DFT results

alpha-cristobalite SiO2 (101) surface carrying 4.9 × 10¹⁴ single silanols/cm², band of the antisymmetric Mo-Cl stretch of Cl bonded to Mo (one mode per cell) at the reacting site after the step O-MoCl4* + NH3 → O-MoCl3(NH2)* + HCl (earlier: MoCl5 binds at O-H and loses Cl as HCl), 1.6 nm² supercell by r2SCAN+rVV10 (remark: not checked against measurements; the product may have lower forms) => IR band intensity per simulation cell (electric field along the surface normal) 0.6 km/mol
silicon (001) (clean, 2x1 reconstruction), band of the bend of SiH bonded to two Cl and Ge (the lower in wavenumber of 2 such; one mode per cell) at the reacting site after the step SiH2Cl2(g) → SiHCl2* + H* (at the two atoms of one dimer (bare Ge and bare Ge)), 2.4 nm² supercell by rev-vdW-DF2 (remark: not checked against measurements; the product may have lower forms) => IR band intensity per simulation cell (electric field along the surface normal) 76 km/mol